Simulation summary

the reaction AlBr2Cl* → AlBrCl* + Br* on Al-terminated D023-ZrAl3(110) was studied in optB88-vdW//rev-vdW-DF2 (remark: this method puts whole depositions too far uphill), where its ΔrE for separately adsorbed species equals -0.07 eV.

the reaction RhF* → Rh* + F* on Rh(111) precovered with 11.9 Zn per nm² (1.01 nm² cell) was studied in optB88-vdW//rev-vdW-DF2 (remark: this method puts whole depositions too far uphill; the surface itself rearranges; the layer rearranges into a higher form than its reference, and a lower one may exist), where its ΔrE for separately adsorbed species equals -0.22 eV.

the reaction Si(CH3)3(N(C(CH3)(NCH3))(CH3))* → Me-amd* + Si(CH3)3* on Ni(111) (Me-amd: N,N'-dimethylacetamidinate) was studied in optB88-vdW//rev-vdW-DF2 (remark: not checked against measurements), where its ΔrE for separately adsorbed species equals -0.51 eV.

Within HSE06-D3(BJ)//r²SCAN+rVV10, the etch step *W + *OH + HCl(g) → *W-Cl + H2O(g) (HCl turning OH into H2O; once the site has reacted with 1 HCl) on adsorbate-free m-WO3(001) (1.08 nm² cell) (remark: not checked against measurements; other bonds change too) is found to have a lowest reaction energy found among the sites, separated reactants to separated products of 0.20 eV.

The etch step *SH + *SH → *S + H2S(g) (H2S forming from SH and a neighbouring SH; once the site has reacted with 2 HCl) on bare zinc-blende ZnS(110) (1.22 nm² cell) was studied in ωB97M-V//r²SCAN+rVV10 (remark: not checked against measurements; other bonds change too; the initial surface may have a lower form), where its ΔE_rxn (to adsorbed products) equals 0.60 eV.

the dissociation of adsorbed HfNBr3 into adsorbed HfNBr2 and Br on the Hf/N-terminated HfN(100) surface was studied in rev-vdW-DF2 (remark: this method puts whole depositions too far uphill), where its ΔrE for separately adsorbed species equals 0.30 eV.

Within RPBE//rev-vdW-DF2, the reaction CH3O* → HCHO* + H* on Ir(100) (remark: not checked against measurements) is found to have a ΔrE for separately adsorbed species of -0.15 eV.

The reaction NH2* + H* → NH* + H2(g) (elimination from an adsorbed fragment; the group's H leaves with the other site's H, and its N atom bonds to that site) at two bonded surface atoms (In-NH2 and N-H) on otherwise clean InN(10-10) surface (1.61 nm² cell) was studied in HSE06-D3(BJ)//r²SCAN+rVV10 (remark: not checked against measurements; the surface rearranged as it relaxed), where its net reaction energy to the desorbed, separated products equals 4.12 eV, its reaction energy with products still adsorbed equals 3.98 eV and its energy required to desorb the gaseous product equals 0.14 eV.